| compound | symmetry | system | functional | remark | result |
|---|---|---|---|---|---|
| ordered In$_{0.25}$Al$_{0.75}$As | P-43m | F interstitial defect (F$_{\mathrm{i}}$), an ordered alloy, with the pure elements as reservoirs | r²SCAN with HSE06 band edges | a lower state may be missing; not checked against measurements | formation energy ΔE$_{f}$ with the Fermi level at the center of the bandgap -3.13 eV; thermodynamically stable charge state at E$_{F}$ = E$_{VBM}$ + E$_{g}$/2 -1 e |
| Si$_{0.5}$Ge$_{0.5}$(100)-(2×1) slab whose dimer atoms each carry one Cl | - | N atom (in FN; bonded to F, and to Si and Ge of the surface) of reacted NF3 (split into FN (on Ge and Si), F (on Si) and F (on Ge)), coverage 0.82 per nm² | r²SCAN on r²SCAN+rVV10 geometries | one random arrangement of the alloy; other products may be lower | ground-state Bader charge of N -1.01 e |